Calculated properties

compound & symmetry & functional & result \\
\hline
La$_{7}$Se$_{10}$ & Cc, monoclinic & r2SCAN & formation enthalpy -2.32 eV per atom \\
K$_{8}$Ba$_{7}$Nb$_{8}$TeS$_{32}$ & P1, triclinic & r2SCAN & calculated energy gap 1.61 eV \\
Mg$_{3}$Si$_{4}$O$_{10}$(O$_{2}$) & Cc, monoclinic & HSE06 & calculated energy gap 5.52 eV \\
Cu$_{5}$V$_{12}$O$_{30}$ & P-1, triclinic & r2SCAN+U & formation enthalpy -2.09 eV per atom \\
B2S3 & Cm & vdW-DF3-opt2 & calculated E$_{g}$^dir 1.76 eV \\
Ca$_{4}$HfN$_{4}$ & P-1, triclinic & r2SCAN & mass density 4.34 g/cc; energy relative to competing phases -16 meV/atom; energy of cohesion 5.11 eV per atom \\
GeTa$_{52}$Se$_{27}$ & I4, tetragonal & r2SCAN+D4 & calculated energy gap 0.00 eV \\
TiGeO$_{4}$ & Pmn2$_{1}$, orthorhombic & r2SCAN & calculated E$_{g}$^dir 2.10 eV \\